## Ag$_3$IrSr$_4$ (R$\bar{3}$m)
WC results
density of electronic states g(E) within roughly 0.2 eV on either side of the Fermi level: 0.525 states/eV per atom

## Zn$_2$Cr$_4$CP (P$\bar{3}$m1)
LDA results
density of electronic states g(E) within roughly 0.2 eV on either side of the Fermi level: 1.021 states/eV per atom